Compound, Case, Theory, Remark, Zr 3d5/2 relative binding energy (substrate line set to zero) [eV]
surface-hydroxylated m-ZrO2(-111) (4.5 OH_br/nm²), "surface Zr atom (bonded to 6 O, and to Cl of the adsorbate; 1.7 Å below the adsorbate-free surface's top heavy atom) beside reacted Cl2 (split into Cl (on Zr) and ClHO (with OH from the slab, on Zr)), 0.75 nm⁻² coverage", HSE06 ΔSCF on r2SCAN+rVV10 geometries, "its lab check passed, but had no case like this; other products may be lower; less sure for a transition metal in a compound", 0.05